r2SCAN meta-GGA run on MoY3N5 (space group P21/c) finished: D_calc = 5.17 g/cc, formation energy with respect to competing phases = 5 meV atom⁻¹, crystal binding energy relative to isolated atoms = 6.14 eV/atom
r2SCAN meta-GGA run on Zr3DyN2 (space group C2/c) (remark: 4f moments left out) finished: net spin moment = 0.00 μB/atom
r2SCAN+rVV10 run on Ge2MoO7 (space group I212121) finished: formation energy per atom = -1.84 eV/atom
r2SCAN+rVV10 run on WOI2 (space group P42/mmc) (remark: the magnetic order is undecided) finished: largest local moment = 0.46 μ_B, saturation magnetic polarisation J_s = 0.00 T, absolute value of the spin polarization at E_F = 0.00 %, energy advantage of parallel spin alignment over the best alternative arrangement = 0.0 meV per magnetic atom
r2SCAN meta-GGA run on CuSc3O5 (space group P21/m) finished: D_calc = 4.43 g/cc, formation energy with respect to competing phases = 82 meV atom⁻¹, crystal binding energy relative to isolated atoms = 6.57 eV/atom
r2SCAN meta-GGA run on UFe6O12 (space group R-3) finished: largest local moment = 3.81 μ_B, saturation magnetic polarisation J_s = 0.00 T, energy advantage of parallel spin alignment over the best alternative arrangement = -178 meV per magnetic atom
r2SCAN+rVV10 run on HfLa2O4 (space group P3m1) finished: formation energy per atom = -3.46 eV/atom
rev-vdW-DF2 run on SiTeSe (space group P21/m) finished: D_calc = 5.17 g/cc, formation energy with respect to competing phases = 97 meV atom⁻¹, Fermi-level density of states = 0.27 per eV per atom
r2SCAN+U+rVV10 run on VSbO4Se (space group P21) finished: formation energy per atom = -1.61 eV/atom
HSE06 hybrid DFT run on Ge6AsTe6Br3 (space group R3m) finished: calculated minimum direct band gap = 1.07 eV, calculated energy gap including spin-orbit interaction = 0.91 eV
r2SCAN meta-GGA run on AgInSe2O8 (space group C2/m) finished: modulus of elasticity in shear = 20 GPa, Young's modulus = 52 GPa
r2SCAN meta-GGA run on LaMo3N5 (space group P21) finished: volume per atom = 12.3 Å3/atom
HSE06 hybrid DFT run on CdHgSi2P4 (space group I-4) finished: formation energy per atom = -0.20 eV/atom
r2SCAN meta-GGA run on U3Si (space group P42/mmc) (remark: the magnetic order is undecided) finished: largest local moment = 1.69 μ_B, saturation magnetic polarisation J_s = 0.45 T, absolute value of the spin polarization at E_F = 17 %, energy advantage of parallel spin alignment over the best alternative arrangement = 43 meV per magnetic atom
r2SCAN+U run on Ti4GaO8 (space group Cm) finished: formation energy per atom = -2.98 eV/atom
r2SCAN meta-GGA run on Ba7ScHf6O21H (space group P1) finished: compression modulus = 160 GPa